transition-state theory on rev-vdW-DF2//r²SCAN+rVV10 predicts that the reaction aniline → C6H6N* + H* (by C-H scission) on bare NiAl(110) (0.92 nm² cell, gas at 10 Pa) (remark: this method missed its lab check on sticking probabilities; assumes that the H is carried off; with estimated vibrations) has a log10 of the net rate per site in s⁻¹, ignoring competing reactions (150 °C) of -3.0, a log10 of the net rate per site in s⁻¹, ignoring competing reactions (250 °C) of -2.6, a log10 of the net rate per site in s⁻¹, ignoring competing reactions (350 °C) of -2.3 and a log10 of the net rate per site in s⁻¹, ignoring competing reactions (450 °C) of -2.0.
PBE0-D3(BJ)//ωB97X-D3(BJ) predicts that the ionizing collision of an electron with a free SeO molecule yielding Se + O⁺ + 2e (remark: not checked against measurements) has a thermochemical threshold energy at 0 K of 18.21 eV.
ωB97M-V//ωB97X-D3(BJ) gives the gas-phase dissociation Et2S → CH3CH2S + C2H5 (parent molecule: diethyl sulfide) (remark: not checked against measurements) a bond dissociation energy at 0 K of 3.04 eV.
PBEsol + Boltzmann transport with a constant relaxation time predicts that rhombohedral LaNi₂Si (space group R3̄m) (crystal structure from r2SCAN) (remark: the same calculation in r2SCAN missed its lab check on Hall coefficients for a constant mean free path; so anisotropic that a polycrystal's value can lie far from the mean) has an ordinary weak-field Hall coefficient at 295 K (negative if electron-like) (field along a) of 1.47 ×10⁻¹⁰ m³/C, an ordinary weak-field Hall coefficient at 295 K (negative if electron-like) (field along c) of 2.73 ×10⁻¹⁰ m³/C and an ordinary weak-field Hall coefficient at 295 K (negative if electron-like) (averaged over directions) of 1.89 ×10⁻¹⁰ m³/C.
hybrid DFT (HSE06) gives interstitial Tc in diamond cubic Si (space group Fd-3m) (net spin 1 μB at charge 0 and 2 μB at charge -1) (remark: such barriers missed their lab check, and real ones can be far lower) a classical capture barrier from the configuration-coordinate curves (electron capture at charge 0) of 0.42 eV and a Marcus capture barrier (electron capture at charge 0) of 0.34 eV.
HSE06 + one-dimensional multiphonon theory gives F on C's site next to a vacancy of Si in 4H-SiC (space group P63mc) (on the hexagonal site of Si and the quasi-cubic site of C, net spin 2 μB at charge +1 and 1 μB at charge 0, in a metastable form at charge 0) (remark: the carrier changes its orbital on the way; other routes probably dominate; such values missed their lab check badly, and real capture can be far faster) a direct multiphonon capture cross-section at 300 K (hole capture at charge 0) of 2.1e-23 cm², a direct multiphonon capture cross-section at 150 K (hole capture at charge 0) of 1.4e-23 cm², a direct multiphonon capture cross-section at 450 K (hole capture at charge 0) of 5.6e-23 cm², a direct multiphonon capture coefficient at 300 K (hole capture at charge 0) of 1.9e-16 cm³/s and an activation energy of the capture cross-section near 300 K (hole capture at charge 0) of 0.04 eV.
LAK on r²SCAN geometries gives an O atom (bonded to 4 Zn; 3.11 Å from the defect) at an O vacancy holding one H (charge -1; as H on metal; the missing O was bonded to 1 In and 3 Zn; nearest metals Zn at 1.8 Å, Zn at 2.2 Å, In at 2.3 Å, Zn at 2.5 Å and Zn at 3.1 Å) in non-crystalline In-Zn oxide of metal composition In:Zn = 1:5 (remark: such values missed their lab check; a learned potential made the glass; it may ionize in a larger cell; metals trap two of the electrons, and in HSE06 such forms are almost never as stable as charge +1) a quadrupole coupling C_Q of ¹⁷O of 1.46 MHz.
harmonic transition-state theory on RPBE//rev-vdW-DF2 gives breakdown of CHC already adsorbed on Al/Co-terminated CoAl(110) into CH* and adsorbed C a log10 of the forward rate constant in s⁻¹ (200 °C) of -4.9, a log10 of the forward rate constant in s⁻¹ (300 °C) of -1.8, a log10 of the forward rate constant in s⁻¹ (400 °C) of 0.3 and a log10 of the backward rate constant in s⁻¹ (300 °C, per site at unit coverages) of -1.4.
RPBE predicts that an individual W atom on the (111) surface of Cu (adsorption only, no surface reaction) (remark: the same calculation in r2SCAN+rVV10 missed its lab check) has a binding energy against the free atom (positive if bound) of 2.62 eV.
DFT (r2SCAN) predicts that one impact of a neutral 25 eV He atom on adsorbate-free W(100) (incident along the normal, on a line that passes 1.27 Å from W at the top and 1.01 Å from W 1.5 Å below the top, slab at 0 K, at the moment of the greatest force on the projectile) (remark: not checked against measurements; one trajectory, not a mean) has a potential energy (relative to the slab at rest and the projectile far away) of 23.83 eV.
HSE06 on r²SCAN geometries predicts that an O atom (bonded to 2 In and 2 Zn; 3.71 Å from the defect) at interstitial H (charge +1; as a hydroxyl; nearest metals Zn at 2.3 Å, In at 2.6 Å, In at 2.8 Å, In at 2.9 Å and Zn at 3.2 Å) in non-crystalline In-Zn oxide of metal composition In:Zn = 1:2 (remark: such values missed their lab check; a learned potential made the glass) has a quadrupole coupling C_Q of ¹⁷O of 3.25 MHz.
unimolecular rate theory on CCSD(T)//PBE0-D3(BJ) gives gaseous cyclo[CH(CH3)CH2CH2CH2CH2] (10 Pa mixed with 100 Pa of N₂) (remark: the same calculation in ωB97M-V missed its lab check on main-group rates; faster routes may be missing) a log10 of an upper bound on the total one-step unimolecular decomposition rate in s⁻¹ (100 °C) of -31.2, a log10 of an upper bound on the total one-step unimolecular decomposition rate in s⁻¹ (200 °C) of -20.5, a log10 of an upper bound on the total one-step unimolecular decomposition rate in s⁻¹ (300 °C) of -13.6, a log10 of an upper bound on the total one-step unimolecular decomposition rate in s⁻¹ (400 °C) of -8.7 and a temperature at which an upper bound on the total one-step unimolecular decomposition rate reaches 0.01 s⁻¹ of 610 °C.
ωB97M-V//ωB97X-D3(BJ) predicts that the gas-phase dissociation SiH2(OMe)⁻ → SiH2 + OCH3⁻ (remark: not checked against measurements) has a dissociation energy at 0 K of 3.47 eV.
r²SCAN+rVV10 predicts that a full inhibitor layer of hexanethiol (bound by HexSH → C6H13S* + H*, opening a bond of the surface) on non-crystalline Si₃N₄ with 4.3 surface NH₂ and 4.3 surface NH per square nanometer (2.6 molecules per nm² in a 1.16 nm² surface cell) (remark: one patch of a glass that a learned potential made; sensitive to the site; the slab has a lower form; this layer may not form) has a highest occupied level of the slab (relative to vacuum) of -4.39 eV and a lowest unoccupied level of the slab (relative to vacuum) of -0.58 eV.
LAK on r²SCAN geometries gives an In atom (neighbours O at 2.19, 2.24, 2.24, 2.33 and 2.64 Å; H at 2.37 Å; nearest metal Ga at 2.86 Å; 2.2 Å from the defect) with the most spin in its sphere at an O vacancy holding one H (charge 0; as H on metal; the missing O was bonded to 2 In, 1 Ga and 1 Zn; nearest metals Zn at 1.9 Å, Ga at 2.0 Å, In at 2.1 Å, In at 2.2 Å and Ga at 3.7 Å) in amorphous In-Ga-Zn oxide (In:Ga:Zn = 3:1:2) (remark: a learned potential made the glass; it may ionize in a larger cell; this form is never the stable one in HSE06) a net s spin on the atom (in its PAW sphere) of 0.207 electrons, a net p spin on the atom (in its PAW sphere) of 0.075 electrons and a net d spin on the atom (in its PAW sphere) of -0.001 electrons.
r²SCAN ΔSCF on r²SCAN+rVV10 geometries gives a C atom (in C4H12N2Sn; bonded to 3 H and N; one of 4 alike) of reacted Sn(NMe2)4 (split into C4H12N2Sn (on Mo) and 2 × C2H6N (on Mo)) on bare Mo(110) slab (adsorbed at a surface density of 0.89 × 10¹⁴ per cm²) (remark: not checked against measurements; other products may be lower; the hole is probably overscreened in this small cell; a charge-transfer final state, so the main line may lie higher) a core-level C 1s binding-energy shift (relative to C bonded to 3 H and N in gaseous Sn(NMe2)4, after adding the adsorbate-free surface's work function) of -0.20 eV and a final-state (screening) part of the C 1s shift (relative to C bonded to 3 H and N in gaseous Sn(NMe2)4, after adding the adsorbate-free surface's work function) of -1.57 eV.
HSE06-D3(BJ)//r²SCAN+rVV10 predicts that the reaction O-H* + O-HfCl3* → (O)2HfCl2* + HCl (later ligand exchange; following O-H* + HfCl4 → O-HfCl3* + HCl; the grafted Hf is bonded to two O and one OH of the surface; one surface proton has also moved) on hydroxylated m-HfO₂(001) (7.6 bridging OH nm⁻²) (1.06 nm² slab cell) (remark: not checked against measurements; may be largely strain) has a reaction energy (to the separated products) of 1.88 eV, a reaction energy (to the adsorbed products, before desorption) of 1.40 eV and a desorption energy of the gaseous product of 0.48 eV.
rev-vdW-DF2 gives loss of one H atom from adsorbed CH₃NHC to the surface, forming CH₂NHC* and H*, on Si-terminated CoSi₂(111) (remark: not checked against measurements) a reaction energy (each species adsorbed separately) of 0.09 eV.
HSE06 (partly with r²SCAN force constants) + T-matrix and Boltzmann transport gives cerium incorporated on the aluminum sublattice in sapphire (aluminum(III) oxide) (q = +1, defect density 1×10²⁰ cm⁻³, without phonon-carrier scattering, orientational average) (remark: the same calculation in r2SCAN missed its lab check on dopants that give free carriers; the defect's scattering is probably a little low; may not be converged in the phonon mesh) a lattice thermal conductivity at 200 K of 36.6 W/(m K), a lattice thermal conductivity at 400 K of 18.9 W/(m K) and a lattice thermal conductivity at 600 K of 13.3 W/(m K).
r²SCAN+rVV10//rev-vdW-DF2 gives Al(CH3CH(CH2)CH3)2(EtCp) adsorbed on Al/Ir-terminated IrAl(110) (remark: the same calculation in rev-vdW-DF2 missed its lab check on binding energies) a harmonic free energy of adsorption at 10 Pa (200 °C) of -2.29 eV, a harmonic free energy of adsorption at 10 Pa (300 °C) of -1.92 eV and a harmonic free energy of adsorption at 10 Pa (400 °C) of -1.56 eV.
transition-state theory on HSE06-D3(BJ)//r²SCAN+rVV10 gives the reaction MoCl5 → MoCl4* + Cl* at a full inhibitor layer of bis(dimethylamino)dimethylsilane (bound by SiMe2(NMe2)2 + 2 H* → SiC4H13N* + C2H7N; 2.0 per nm²), less one molecule per cell, on amorphous WO3 with 4.1 OH per nm² (a model of tungsten's native oxide) (1.46 nm² cell, gas at 10 Pa) (remark: not checked against measurements; an unconfirmed saddle; one patch of a glass that a learned potential made; the product can fall back, so it assumes a further step that takes 1 s; with estimated vibrations) a log10 of the net rate per site in s⁻¹, ignoring competing reactions (250 °C) of -3.9, a log10 of the net rate per site in s⁻¹, ignoring competing reactions (400 °C) of -3.3 and a log10 of the net rate per site in s⁻¹, ignoring competing reactions (550 °C) of -4.9.
r²SCAN ΔSCF on r²SCAN+rVV10 geometries gives a C atom (in C4H10AlO; bonded to 3 H and C; one of 2 alike) of the adsorbed product of the step N-H* + AlMe2(OiPr) → N-AlMe(OiPr)* + CH4 on AlN(10-10), with one NH2 on each top Al and one H on each top N (coverage 1.08 per nm²) (remark: not checked against measurements; the product may have lower forms) a core-level C 1s binding-energy shift (relative to C bonded to 3 H and C in gaseous AlMe2(OiPr)) of -1.03 eV, an initial-state part of the C 1s shift (relative to C bonded to 3 H and C in gaseous AlMe2(OiPr)) of 0.06 eV and a final-state (screening) part of the C 1s shift (relative to C bonded to 3 H and C in gaseous AlMe2(OiPr)) of -1.09 eV.
RPBE//rev-vdW-DF2 predicts that loss of one Cl atom from adsorbed AlClF to the surface, forming AlF* and Cl*, on Al-terminated Al₃Ta(110) has an activation barrier from the adsorbed reactant of 0.81 eV.
DFT (r2SCAN) gives a Zn atom (neighbours O at 2.01, 2.09, 2.11, 2.16, 2.19 and 2.22 Å; nearest metal In at 2.99 Å) in a-InGaZnO (In:Ga:Zn = 2:1:1) (defect-free, melt-quenched sample 2) (remark: not checked against measurements; a learned potential made the glass) an initial-state Zn 1s binding-energy shift (relative to its element's mean in the defect-free film) of -0.37 eV.
DFT (r2SCAN) gives [110](001) slip in cubic cobalt monosilicide (CoSi) (space group P2₁3) (interplanar spacing 1.28 Å at the slip plane) a slip vector length of 6.198 Å.
r²SCAN ΔSCF predicts that magnesium incorporated on the zinc sublattice next to silicon incorporated on the gallium sublattice in monoclinic indium gallium zinc oxide (InGaZnO₄) (space group P2/m) (Ga and Zn ordered in rows, charge +1, atom: Mg with 5 O at 1.96 to 2.19 Å, part of the defect) (remark: such values missed their lab check, which had only other elements; the frozen core may make Mg's shifts 10 to 20% too large) has a core-level Mg 2p binding-energy shift (relative to Mg on Zn's site at charge 0) of 0.52 eV, an initial-state part of the Mg 2p shift (relative to Mg on Zn's site at charge 0) of 0.48 eV and a final-state (screening) part of the Mg 2p shift (relative to Mg on Zn's site at charge 0) of 0.04 eV.
HSE06-D3(BJ)//r²SCAN+rVV10 gives H2 adsorbed on a full inhibitor layer of (dimethylamino)trimethylsilane (bound by SiMe3(NMe2) + H* → SiC3H9* + C2H7N; 3.0 per nm²) on hydroxylated monoclinic ZrO₂ (1̄11) surface with a bridging OH density of 4.5 nm⁻² (lateral cell area: 1.33 nm²) (remark: r2SCAN+rVV10 missed its lab check on layers' densities and losses) a molecular adsorption energy (negative if bound) of -0.05 eV.
rev-vdW-DF2 predicts that Cl_Si in ScSi(010) (Sc-terminated, site depth 0.4 Å) (axes c < a < b, Cl relaxes off the site) (remark: this method missed its lab check on pure metals; reference state: run without spin, though it may be magnetic) has a segregation energy (from the like site 5.4 Å deep, negative if this site is favored) of -2.01 eV.
rev-vdW-DF2 gives an adlayer of EtCp on Ni/Si-terminated NiSi(010) (axes b < a < c) (1.73 nm² cell) (remark: not checked against measurements) a mean formation energy per adsorbate (4.6 per nm², against CH4(g) and H2(g)) of 6.70 eV.
PBE0-D3(BJ)/SMD//B3LYP-D4 predicts that Si-Si bond cleavage in Si(SiH₃)₂(OH)-SiH₃ (a cluster model of silicon) by NH₃ in aqueous solution (reactants plus 3 explicit H2O, etchant conc. 1 M, direct non-adduct route) (remark: this method missed its lab check; the change with temperature is unreliable) has a log10 of the Eyring rate per bond in s⁻¹ (80 °C, 1 mol/L of etchant) of -6.8.
binary-encounter-Bethe (BEB) theory on Hartree-Fock orbitals with an ωB97M-V threshold predicts that gaseous SbCl2(NHMe) (name: dichloro(methylamido)antimony) (remark: not checked against measurements) has a total electron-impact ionization cross section at 70 eV of 15.3 Å², a total electron-impact ionization cross section at 100 eV of 14.7 Å², a total electron-impact ionization cross section at 200 eV of 11.3 Å², a total electron-impact ionization cross section at 500 eV of 6.50 Å² and a total electron-impact ionization cross section at 1000 eV of 3.90 Å².
HSE06 on r²SCAN geometries gives an O atom (bonded to 2 In, 1 Ga and 1 Zn; 3.51 Å from the defect) at interstitial H (charge -1; as a hydroxyl; nearest metals Ga at 2.4 Å, Zn at 2.7 Å, Ga at 2.8 Å, Zn at 2.8 Å and Zn at 3.0 Å) in a-InGaZnO (In:Ga:Zn = 3:1:1) (remark: such values missed their lab check; a learned potential made the glass; it may ionize in a larger cell; metals trap two of the electrons, and in HSE06 such forms are almost never as stable as charge +1; includes a lasting rearrangement of the glass) a quadrupole coupling C_Q of ¹⁷O of 1.27 MHz.